DFT results

MoNb3 (110) surface (space group Fm-3m, cubic) by r²SCAN -> surface energy 2.42 J m-2